{"formula": "orthorhombic Ag4 Cu1 Rh1", "sg": "Pmmm", "xc": "optB86b-vdW", "remark": "doubtful: it includes the strain energy of another functional's geometry", "formation enthalpy [eV/atom]": 0.17}
{"formula": "monoclinic Ga5 P4 Sb1", "sg": "Cm", "xc": "vdW-DF2", "remark": "doubtful: it includes the strain energy of another functional's geometry", "formation enthalpy [eV/atom]": -0.25}
{"formula": "cubic Cd1 Pt1 Sn1", "sg": "F-43m", "xc": "DFT-LDA", "incompressibility [GPa]": 120}
{"formula": "Sc2InN3", "sg": "I4/mmm", "case": "at 5 GPa", "xc": "r2SCAN meta-GGA", "ΔV/V_0 [%]": -2.333}
{"formula": "trigonal Ge1 Si9 Sn2", "sg": "P3m1", "case": "-1.2% uniaxial strain along [0001]", "xc": "DFT (PBEsol)", "lowest ω_opt(Γ) (< 0 if imaginary) [cm-1]": 37.52}
{"formula": "monoclinic Cd1 Hg2 Mg1 S4", "sg": "Pm", "xc": "MACE-MPA-0 (machine-learned potential)", "formation enthalpy [eV/atom]": -0.58}
{"formula": "rhombohedral As3 Ga1 In4 P2", "sg": "R3m", "case": "at 3 GPa", "xc": "HSE06 hybrid DFT", "calculated electronic band gap [eV]": 0.73}
{"formula": "orthorhombic Co1 Ni4 Pd1", "sg": "Cmmm", "case": "+2.25% biaxial strain in the (001) plane", "xc": "BLYP", "total magnetic moment per atom [Bohr magnetons per atom]": 0.76}